Computed values

PBE0-D3(BJ) on r2SCAN+rVV10 geometries gives the reaction Y-O + NH3 → Y-NH2 + H-O of one molecule with one Y-O bond in vitreous Y₂O₃ (search over bonds of this kind, lowest result) (remark: the same calculation in r2SCAN+rVV10 missed its lab check on reaction energies; a learned potential made the glass; the search is unsure in glasses with a metal; includes a lasting rearrangement of the glass) a reaction energy (from the free gas and the empty glass, negative if favourable) of -0.91 eV. rev-vdW-DF2//r2SCAN+rVV10 predicts that the etch step (*N)2SiF2 + HF(g) → (*N)SiF3 + *NH (HF breaking the Si-N back bond, with a neighbouring group of the surface as the proton's relay; once the site has reacted with 1 HF) on amorphous Si₃N₄ substrate covered with NH₂ at 4.3 per nm² and NH at 4.3 per nm² (central Si with r(Si–F) = 1.59, 1.61 Å and r(Si–N) = 1.73, 1.75 Å before reaction, scissile bond 1.73 Å, A_cell = 1.16 nm²) (remark: not checked against measurements; one patch of a glass that a learned potential made; one site of one small amorphous model; other bonds change too; the surface is metastable, as it has a lower form) has a reaction energy (from the separated reactants to the product, at the best site found) of -1.27 eV. PBE0-D3(BJ) on r2SCAN+rVV10 geometries predicts that the reaction Ge-Ge + HCl → Ge-Cl + H-Ge of one molecule with one Ge-Ge bond in amorphous GeSe (at one 2.59 Å bond picked for a low product, with the attacked Ge bonded to 2 Se and 1 Ge, and the leaving Ge to 3 Se and 1 Ge at angles of 107°, 116° and 122° to the bond) (remark: the same calculation in r2SCAN+rVV10 missed its lab check on reaction energies; a learned potential made the glass; the molecule splits at another bond first) has a reaction energy (from the free gas and the empty glass, negative if favourable) of -0.41 eV. rev-vdW-DF2//r2SCAN+rVV10 gives the reaction O-H* + ZrCp(NMe2)3 → O-Zr(NMe2)3* + CpH (first ligand exchange) on (101) face of α-cristobalite (SiO₂) bearing 4.9 single silanols (≡Si–OH) per square nanometre (1.63 nm² supercell) (remark: not checked against measurements; other bonds change too) a reaction energy (from the separated reactants to the separated products) of -1.91 eV and a reaction energy (from the separated reactants to the adsorbed products, before desorption) of -1.49 eV.